First-principles data

silver mercury tin selenide (Ag4Hg3Sn2Se9) [P1], Ga(Hg) (site 2 of 3), 1 in 6
functional: HSE06
calculated gap between the highest occupied and lowest unoccupied levels: 0.000 eV

SnGe2Si4 [Imm2], neutral Sn vacancy (next to 2 Ge and 2 Si), 28-atom cell
functional: PBEsol
calculated gap between the highest occupied and lowest unoccupied levels: 0.000 eV

indium gallium aluminum antimonide (In3Ga2AlSb6) [P-4m2], Pb(In) (site 2 of 2), 1 in 6
functional: HSE06
calculated gap between the highest occupied and lowest unoccupied levels: 0.000 eV

cadmium gallium bismuth sulfide (CdGa4Bi4S) [Cm]
functional: HISS
calculated gap between the highest occupied and lowest unoccupied levels: 0.046 eV

gallium aluminum antimonide (GaAlSb2) [R3m], Ge(Ga) (site 2 of 2), 1 in 8
functional: r2SCAN
calculated gap between the highest occupied and lowest unoccupied levels: 0.000 eV

rubidium potassium rhodium oxide (Rb2K2RhO4) [C2/m], Pt(Rh), 1 in 4
functional: r2SCAN0
calculated gap between the highest occupied and lowest unoccupied levels: 2.208 eV
net spin magnetic moment per cell: 11 μB
maximum spin magnetic moment on a single atom: 1.597 μB

potassium scandium bismuth telluride (K2ScBiTe4) [P2/m], Pb(Bi), 1 in 4
functional: HSE06
remark: doubtful: a missing or small moment may come from starting with too little spin, or none
calculated gap between the highest occupied and lowest unoccupied levels: 0.000 eV

Ca3RhFeO6 [R-3c], neutral Fe-on-Rh antisite, 44-atom cell
functional: PBEsol
calculated gap between the highest occupied and lowest unoccupied levels: 0.000 eV